First-principles data

- hexagonal scandium zirconium tin nitride (ScZrSnN) [P63mc, no. 186]: PBEsol bulk resistivity at room temperature 20.3 uOhm cm
- Mg2BeHgS4 [R3m]: PBEsol (remark: without LO-TO splitting) highest optical phonon frequency at Γ 620 cm-1
- Y2GaSi [Pm]: HSE06 cell volume per atom 22.8 Å^3/atom
- tetragonal barium copper zinc arsenide (BaCuZnAs2) [I-4m2, no. 119]: HISS+SOC D(E) averaged from about 0.2 eV below to about 0.2 eV above E_F 0.339 states/eV per atom
- TiIrCoAl [F-43m], at 8 GPa: r2SCAN cell volume per atom 13.0 Å^3/atom
- rhombohedral CaMgSbI [R-3m, no. 166]: PET-OMat-S+D3(BJ) (machine-learned potential) Hill shear modulus 13.50 GPa, polycrystalline Young's modulus (Hill) 34.11 GPa, stiffness matrix element C11 55.32 GPa, stiffness matrix element C12 19.79 GPa, stiffness matrix element C13 12.17 GPa, stiffness matrix element C33 30.11 GPa
- monoclinic rubidium calcium cadmium telluride (Rb2CaCd2Te4) [C2/m, no. 12], at the lattice parameters of Cs2CaCd2Te4: evGW0@PBEsol calculated direct gap E_g,dir 2.347 eV
- Ga2O3 [Ia-3]: r2SCAN (remark: without LO-TO splitting) highest optical phonon frequency at Γ 724 cm-1; vs experimental value: Ga2O3 (β, C2/m): highest zone-centre phonon 763 cm⁻¹ (298 K, Ag(10), highest Raman-active mode)
- tetragonal intermetallic Sc4HfTiIn6 [I4/mmm, no. 139]: N12 (remark: doubtful) enthalpy of mixing ΔH_mix from the P4/mmm end members Sc2HfIn3 and Sc2TiIn3 2.759 meV per atom
- L12 Ni3Ge [Pm-3m, no. 221], -0.8% [111] uniaxial strain: HSE06 calculated band gap 0.00 eV
- TiNbMoSi [P4mm], on the lattice of TiNbMoGa: AM05 D(E) averaged from about 0.2 eV below to about 0.2 eV above E_F 0.725 states/eV per atom, average v_F 3.236 10⁵ m/s
- rhombohedral MgAsO3 [R-3, no. 148]: SevenNet-0 (machine-learned potential) K_0 137 GPa